First-principles data

formula; system; functional; remark; result
amorphous In-Zn mixed oxide with a molar In-to-Zn ratio of 1:2; "O atom (neighbours Zn at 1.94 Å (which has 4 O), In at 2.14 Å (5 O), In at 2.19 Å (6 O), Zn at 2.50 Å (4 O); 2.73 Å from the defect) at interstitial H (charge -1; as H on metal; nearest metals Zn at 1.6 Å, Zn at 1.7 Å, Zn at 3.2 Å, Zn at 3.2 Å and Zn at 3.2 Å)"; HSE06 on r2SCAN geometries; "such values missed their lab check; a learned potential made the glass; usually not the lowest form at this charge"; "¹⁷O quadrupolar coupling constant C_Q -2.45 MHz; asymmetry ηQ of the quadrupole coupling tensor 0.64"
a-InGaZnO (In:Ga:Zn = 3:2:1); "O atom (bonded to 3 Ga; 3.60 Å from the defect) at interstitial H (charge -1; as a hydroxyl; nearest metals Ga at 2.6 Å, Ga at 2.6 Å, In at 2.6 Å, Ga at 2.6 Å and In at 2.7 Å)"; HSE06 on r2SCAN geometries; "such values missed their lab check; a learned potential made the glass; it may ionize in a larger cell; metals trap two of the electrons, and in HSE06 such forms are almost never as stable as charge +1"; ¹⁷O quadrupolar coupling constant C_Q 6.13 MHz
amorphous In-Ga mixed oxide with a molar In-to-Ga ratio of 1:2; "O atom (bonded to 2 In and 1 Ga; 3.81 Å from the defect) at interstitial H (charge -1; as a hydroxyl; nearest metals Ga at 2.5 Å, In at 2.7 Å, Ga at 2.8 Å, Ga at 3.0 Å and In at 3.1 Å)"; LAK on r2SCAN geometries; "such values missed their lab check; a learned potential made the glass; metals trap two of the electrons, and in HSE06 such forms are almost never as stable as charge +1"; ¹⁷O quadrupolar coupling constant C_Q 4.99 MHz
amorphous In-Ga mixed oxide with a molar In-to-Ga ratio of 1:5; "O atom (bonded to 1 In and 2 Ga; 3.92 Å from the defect) at an O vacancy (charge 0; the missing O was bonded to 3 Ga; nearest metals Ga at 1.9 Å, Ga at 2.2 Å, Ga at 2.4 Å, Ga at 2.6 Å and Ga at 3.9 Å)"; LAK on r2SCAN geometries; "such values missed their lab check; a learned potential made the glass"; ¹⁷O quadrupolar coupling constant C_Q 5.88 MHz
amorphous Ga-Zn oxide (Ga:Zn = 1:2); O atom (bonded to 4 Zn at 1.85 to 2.48 Å), defect-free, quenched sample 4; LAK on r2SCAN geometries; "such values missed their lab check; a learned potential made the glass"; ¹⁷O quadrupolar coupling constant C_Q 3.04 MHz
a-InGaZnO (In:Ga:Zn = 2:1:2); "O atom (bonded to 2 In, 1 Ga and 1 Zn; 3.75 Å from the defect) at interstitial H (charge +1; as a hydroxyl; nearest metals Zn at 2.5 Å, In at 2.7 Å, Zn at 2.7 Å, In at 2.8 Å and In at 3.5 Å)"; HSE06 on r2SCAN geometries; "such values missed their lab check; a learned potential made the glass; includes a lasting rearrangement of the glass"; ¹⁷O quadrupolar coupling constant C_Q 1.76 MHz
amorphous In-Ga mixed oxide with a molar In-to-Ga ratio of 1:1; "O atom (bonded to 2 In and 2 Ga; 3.72 Å from the defect) at an O vacancy with one H 2.4 Å away (charge -1; as H on metal; the missing O was bonded to 1 In and 2 Ga; the metals nearest to the vacant site are Ga at 1.3 Å, In at 1.9 Å, Ga at 2.2 Å, Ga at 3.6 Å and In at 3.6 Å)"; LAK on r2SCAN geometries; "such values missed their lab check; a learned potential made the glass; metals trap two of the electrons, and in HSE06 such forms are almost never as stable as charge +1"; ¹⁷O quadrupolar coupling constant C_Q 2.93 MHz
amorphous In-Ga-Zn oxide (In:Ga:Zn = 1:4:1); O atom (bonded to 2 In, 1 Ga and 1 Zn at 1.85 to 2.15 Å), defect-free, quenched sample 3; r2SCAN with semicore states; "such values missed their lab check; a learned potential made the glass"; ¹⁷O quadrupolar coupling constant C_Q -1.70 MHz